When one impact of a neutral 50 eV Ar atom on α-quartz SiO2(0001) with 9.7 geminal silanols per nm², after adding 2.8 HCl per nm² (incident along the normal, on a line that passes 1.88 Å from Cl 2.1 Å above the top and 0.48 Å from H 0.6 Å above the top, slab at 0 K) is calculated with r2SCAN molecular dynamics (remark: one trajectory, not a mean), the minimum projectile–Cl distance along the trajectory is 2.04 Å, the minimum projectile–H distance along the trajectory is 1.54 Å, the minimum projectile–O distance along the trajectory is 1.49 Å and the minimum projectile–Si distance along the trajectory is 2.49 Å.